Computed values

DFT-PBE gives calcium selenate (CaSeO4) in I41/a, no. 88 a lowest ω_opt(Γ) (< 0 if imaginary) of 136.7 cm-1, a mean high-frequency relative permittivity of 3.312, a long-wavelength index of refraction (isotropic average) of 1.820 and a signed birefringence (n_ε − n_ω) of -0.030.

CHGNet 0.3.0 (machine-learned potential) predicts that Li2MoO6Ti in R3, no. 146 has a lowest ω_opt(Γ) (< 0 if imaginary) of 142.0 cm-1.

DFT-PBEsol predicts that CrB-type nickel monoboride (-0.75% uniaxial strain along [001]) has a lowest ω_opt(Γ) (< 0 if imaginary) of 210.6 cm-1.

PET-OMAD-S+D3(BJ) (machine-learned potential) predicts that GeS2Se2Sn in Pm, no. 6 (+0.8% uniaxial strain along [001]) has a lowest ω_opt(Γ) (< 0 if imaginary) of 79.49 cm-1.

PBE+U predicts that CaO6Sn2Sr in Imm2, no. 44 has a lowest ω_opt(Γ) (< 0 if imaginary) of -80.48 cm-1.

PET-OMat-S (machine-learned potential) predicts that CrZrCN in P4/mmm (remark: not the ground state) has a lowest ω_opt(Γ) (< 0 if imaginary) of -184.1 cm-1.

PET-MAD-S 1.6 (machine-learned potential) gives Al3P2As in P3m1 (+0.75% biaxial strain in the (10-10) plane) a lowest ω_opt(Γ) (< 0 if imaginary) of 80.07 cm-1.

DFT-r2SCAN gives C3Ga3Sc in P-6m2, no. 187 a lowest ω_opt(Γ) (< 0 if imaginary) of 63.36 cm-1.

r²SCAN+rVV10 gives AlCMoTi in P-3m1, no. 164 a lowest ω_opt(Γ) (< 0 if imaginary) of 96.95 cm-1.

AM05 gives boron subphosphide (B6P) in R-3m, no. 166 (at 1.5 GPa) a lowest ω_opt(Γ) (< 0 if imaginary) of 324.6 cm-1.

DFT-PBEsol predicts that GaInO3 in R3c, no. 161 (-0.8% uniaxial strain along [11-20]) has a lowest ω_opt(Γ) (< 0 if imaginary) of 133.5 cm-1.

DFT-r2SCAN gives InNaS2 in Pna21, no. 33 a lowest ω_opt(Γ) (< 0 if imaginary) of 51.13 cm-1, a mean high-frequency relative permittivity of 4.123 and a long-wavelength index of refraction (isotropic average) of 2.031.

PET-OMat-S (machine-learned potential) gives TaNb3As2P2 in Cm (-0.8% uniaxial strain along [010]) a lowest ω_opt(Γ) (< 0 if imaginary) of 120.8 cm-1.

PET-OMat-S (machine-learned potential) gives Ni3Ag3In2 in Pm a lowest ω_opt(Γ) (< 0 if imaginary) of 63.24 cm-1.

In the lab, unstrained C (diamond, Fd-3m) shows an electronic permittivity of 5.66 and a refractive index of 2.419 (visible). In the lab, unstrained C (graphite, P63/mmc) shows a size of the birefringence of 0.5 (single crystal). DFT-PBE gives diamond (carbon) (+1.5% uniaxial strain along [001]) a lowest ω_opt(Γ) (< 0 if imaginary) of 1268 cm-1, a mean high-frequency relative permittivity of 5.879, a long-wavelength index of refraction (isotropic average) of 2.425 and a signed birefringence (n_ε − n_ω) of 0.037.

DFT-PBE predicts that SiSn in Imm2 has a lowest ω_opt(Γ) (< 0 if imaginary) of 66.33 cm-1.